1. H2O2 adsorbed on bare Pd(111), coverage 0.95 per nm², reacted: split into 2 × OH (on Pd), 1 O-O bond opened: RPBE (remark: the same calculation in r2SCAN+rVV10 missed its lab check; other products may be lower) ΔE_ads, reactive, from the gas phase (exothermic < 0) -1.78 eV
2. adsorption system of HCOOH on hydroxylated HfO2(001) (monoclinic phase), 7.6 bridging OH nm^-2, coverage 0.95 per nm², reacted: split into CHO2 (on Hf) and H (on O), 1 O-H bond opened: RPBE-D3//r²SCAN+rVV10 (remark: not checked against measurements; other products may be lower) ΔE_ads, reactive, from the gas phase (exothermic < 0) -1.18 eV
3. EtOH adsorbed on bare diamond(100), with symmetric dimers (2×1), coverage 0.99 per nm², reacted: split into C2H5O (on C) and H (on C), 1 O-H bond opened: RPBE-D3//r²SCAN+rVV10 (remark: the same calculation in r2SCAN+rVV10 missed its lab check; other products may be lower) ΔE_ads, reactive, from the gas phase (exothermic < 0) -3.20 eV
4. adsorbed HBr on bare amorphous Al2O3, coverage 0.90 per nm², reacted: split into Br (on Al) and H (on O), 1 Br-H bond opened: HSE06-D3//r²SCAN+rVV10 (remark: not checked against measurements; one small patch, and a learned potential made the glass; other products may be lower) ΔE_ads, reactive, from the gas phase (exothermic < 0) -2.45 eV
5. InMe3 adsorbed on bare β-Si3N4(10-10), coverage 0.76 per nm², reacted: split into InCH3 (on N) and 2 × CH3 (on Si), 2 In-C bonds opened: rev-vdW-DF2//r²SCAN+rVV10 (remark: not checked against measurements) ΔE_ads, reactive, from the gas phase (exothermic < 0) -6.90 eV
6. trimethylsiloxy-functionalized α-cristobalite SiO2(101) (2.4 OSiMe3 and 2.4 OH per nm²) with adsorbed CH2, coverage 0.61 per nm², reacted: C2H5 (with CH3 from the surface, on Si): ωB97M-V//r²SCAN+rVV10 (remark: not checked against measurements; one of several forms of this termination; other products may be lower) ΔE_ads, reactive, from the gas phase (exothermic < 0) -4.50 eV
7. HI/m-ZrO2(-111) (clean surface), coverage 0.75 per nm², reacted: split into I (on Zr) and H (on O), 1 I-H bond opened: RPBE-D3//r²SCAN+rVV10 (remark: not checked against measurements; other products may be lower) ΔE_ads, reactive, from the gas phase (exothermic < 0) -1.81 eV
8. HfCp(NMe2)3 adsorbed on hydroxylated β-Ga2O3(010), with 5.8 terminal OH and 5.8 bridging OH per nm², coverage 0.73 per nm², reacted: HfC11H25N3 (with H2 from the surface, on O): RPBE-D3//r²SCAN+rVV10 (remark: not checked against measurements; other products may be lower) ΔE_ads, reactive, from the gas phase (exothermic < 0) -2.47 eV
9. HBr/SrO-terminated tetragonal SrTiO3(001) (clean), coverage 0.83 per nm², reacted: split into Br (on Sr) and H (on O), 1 Br-H bond opened: RPBE-D3//r²SCAN+rVV10 (remark: not checked against measurements; the real surface's reconstruction is left out; other products may be lower) ΔE_ads, reactive, from the gas phase (exothermic < 0) -2.83 eV
10. HNMe2 adsorbed on zinc-blende ZnS(110), with one H2S for each top Zn, a third of them split into SH and H, coverage 0.82 per nm², reacted: C2H8N (with H from the surface, unbound): r²SCAN+rVV10 (remark: not checked against measurements; the surface is metastable, as it has a lower form; other products may be lower) ΔE_ads, reactive, from the gas phase (exothermic < 0) -1.27 eV
11. SiH(NMe2)3 adsorbed on fluorinated bixbyite In2O3(111), with 3.4 bridging F per nm², coverage 0.56 per nm², reacted: split into SiC6H18N3F (with F from the surface, unbound) and H (on O), 1 Si-H bond opened: rev-vdW-DF2//r²SCAN+rVV10 (remark: not checked against measurements; electrons probably enter the slab's conduction band, so it's sensitive to the cell and method; other products may be lower) ΔE_ads, reactive, from the gas phase (exothermic < 0) -2.39 eV
12. SiH2(NEt2)2 adsorbed on W(110), with half a layer of O in threefold hollows (2×1), coverage 0.59 per nm², reacted: split into SiC8H21N2 (on W) and H (on W), 1 Si-H bond opened: vdW-DF2 (remark: not checked against measurements; other products may be lower) ΔE_ads, reactive, from the gas phase (exothermic < 0) -0.71 eV